First-principles data

r²SCAN predicts that tetragonal BiSnYLi [P4/nmm] has a volume per atom of 25.2 Å3/atom.